rev-vdW-DF2 predicts that the reaction SiH2I2* → SiHI2* + H* on Si-terminated tetragonal MoSi2(112) precovered with 5.6 I per nm² (1.24 nm² cell) (remark: the barrier may be far too high, as the path may not begin at the reactant's lowest pose; the surface itself rearranges; the layer rearranges into a higher form than its reference, and a lower one may exist; the search may have missed a lower arrangement of the layer) has a Si-H distance in the transition state (breaking bond) of 2.18 Å, a magnitude of the transition state's imaginary frequency (rigid slab) of 1014 cm-1, a net Bader charge on the adsorbate in the transition state of -0.47 e and a zero-point correction to the forward barrier of -0.11 eV.

r²SCAN predicts that O-site F in amorphous In-Zn mixed oxide ([In]:[Zn] = 1:2) (at an O site originally bonded to Zn at 1.95 Å, In at 2.15 Å, In at 2.23 Å, Zn at 2.46 Å, In at 2.48 Å) (remark: a learned potential made the glass; not checked against measurements; one site in one model) has a Fermi level, counted upwards from the conduction band minimum, at which the ion takes two electrons and parts into a neutral O vacancy and a distant ion (charge +1) of 1.41 eV.